Calculated properties

formula & space group & theory & result \\
\hline
Cd$_5$SeS$_4$ & R3m & AMSET (on HSE06's bands) & electron drift mobility in the photodiode 282.4 cm²/(V s); μ$_p$ in the photodiode 32.4 cm²/(V s) \\
pseudobrookite Sc$_2$TiO$_5$ & - & r²SCAN+U & volume per atom 12.5 Å^3/atom \\